- CoY$_{3}$ in #62: DFT (r2SCAN) max. atomic moment 0.99 μB, volume magnetization μ$_{0M}$ 0.00 T, absolute spin polarisation at the Fermi level 0.00 %, energy advantage of parallel spin alignment over the best alternative arrangement -19 meV per magnetic atom
- Pt$_{2}$PdSc$_{4}$ in #139: DFT (r2SCAN) max. atomic moment 0.36 μB, volume magnetization μ$_{0M}$ 0.00 T, absolute spin polarisation at the Fermi level 0.00 %, energy advantage of parallel spin alignment over the best alternative arrangement -8 meV per magnetic atom
- Re$_{2}$PbO$_{6}$ in #166: DFT (r2SCAN) (remark: the magnetic order is undecided) max. atomic moment 0.44 μB, volume magnetization μ$_{0M}$ 0.00 T, absolute spin polarisation at the Fermi level 0.00 %, energy advantage of parallel spin alignment over the best alternative arrangement -5 meV per magnetic atom
- RhNi$_{2}$ in #63: DFT (r2SCAN) max. atomic moment 0.97 μB, volume magnetization μ$_{0M}$ 0.88 T, absolute spin polarisation at the Fermi level 69 %, energy advantage of parallel spin alignment over the best alternative arrangement 52 meV per magnetic atom
- C38-type AlMnGe: DFT (r2SCAN) max. atomic moment 2.56 μB, volume magnetization μ$_{0M}$ 0.624 T, absolute spin polarisation at the Fermi level 45 %, energy advantage of parallel spin alignment over the best alternative arrangement 24 meV per magnetic atom [expt.: ordered moment 1.7 μB (Cu2Sb type, for Mn, M(I) site), saturation magnetisation 0.36 T]
- NbTi$_{2}$O$_{6}$ in #136: DFT (r2SCAN) max. atomic moment 0.27 μB, volume magnetization μ$_{0M}$ 0.12 T, absolute spin polarisation at the Fermi level 90 %, energy advantage of parallel spin alignment over the best alternative arrangement 12 meV per magnetic atom
- Hf4N3 in R3m: DFT (r2SCAN) max. atomic moment 0.10 μB, volume magnetization μ$_{0M}$ 0.09 T, absolute spin polarisation at the Fermi level 69 %
- NiUAs$_{2}$ in #129: DFT (r2SCAN) max. atomic moment 2.18 μB, volume magnetization μ$_{0M}$ 0.00 T, absolute spin polarisation at the Fermi level 0.00 %, energy advantage of parallel spin alignment over the best alternative arrangement -12 meV per magnetic atom
- Ni$_{12}$MnSb$_{3}$ in #123: DFT (PBEsol) (remark: the magnetic order is undecided) max. atomic moment 3.19 μB, volume magnetization μ$_{0M}$ 0.00 T, absolute spin polarisation at the Fermi level 0.00 %, energy advantage of parallel spin alignment over the best alternative arrangement -1 meV per magnetic atom
- FeYSi in #129: DFT (r2SCAN) max. atomic moment 2.87 μB, volume magnetization μ$_{0M}$ 0.55 T, absolute spin polarisation at the Fermi level 52 %, energy advantage of parallel spin alignment over the best alternative arrangement 10 meV per magnetic atom
- WAl in Pm-3m: DFT (r2SCAN) (remark: the magnetic order is undecided) max. atomic moment 0.48 μB, volume magnetization μ$_{0M}$ 0.00 T, absolute spin polarisation at the Fermi level 0.00 %, energy advantage of parallel spin alignment over the best alternative arrangement -3 meV per magnetic atom
- Pt$_{2}$GdSi$_{2}$ in #129: DFT (r2SCAN) (remark: the magnetic order is undecided) max. atomic moment 7.09 μB, volume magnetization μ$_{0M}$ 0.00 T, absolute spin polarisation at the Fermi level 0.00 %, energy advantage of parallel spin alignment over the best alternative arrangement -2 meV per magnetic atom